Calculated properties

## Ta6CrOsRu4 [Immm], at 3 GPa
DFT-r2SCAN results
longest Ru bond length in the first coordination shell: 3.198 Å
volume change: -1.086 %

## Eu2Co3RuSi4 [C222], +1% uniaxial strain along [010]
DFT-PBEsol results
longest Ru bond length in the first coordination shell: 2.324 Å
strain averaged over the two transverse directions: -0.230 %

## Ru4CoIr7 [C2], -1.2% uniaxial strain along [010]
DFT-r2SCAN results
longest Ru bond length in the first coordination shell: 2.728 Å
strain averaged over the two transverse directions: 0.265 %

## MoRu5 [Cmmm], -2% biaxial strain in the (001) plane
DFT-r2SCAN results
longest Ru bond length in the first coordination shell: 2.723 Å
out-of-plane strain normal to (001): 2.255 %